Q: What does MS2 give for CrFeHgZn (space group P4mm) (at 8 GPa) (remark: not the ground state)?
A: The magnetic moment per atom is 1.3 μ_B/atom.